Calculated properties

r2SCAN molecular dynamics gives the recoil ejection of GeCl from the surface of Cl-terminated Ge(100)-(2×1) (one Cl per dimer atom) (off-normal kick of 50° (from the outward normal, random open azimuth) applied to GeCl as a unit, 10.4 eV, 3 surface Ge-Ge bonds, Ge depth 2.03 Å below the highest atom, 1.28 nm² cell, T = 0 K, single run) a force on GeCl at 19.91 fs (positive back toward the surface) of 1.72 eV/Å, a force on GeCl at 40.08 fs (positive back toward the surface) of 0.68 eV/Å, a force on GeCl at 61.48 fs (positive back toward the surface) of -0.17 eV/Å, a force on GeCl at 84.84 fs (positive back toward the surface) of -0.09 eV/Å, a force on GeCl at 106.15 fs (positive back toward the surface) of 0.19 eV/Å and a force on GeCl at 126.77 fs (positive back toward the surface) of 0.40 eV/Å.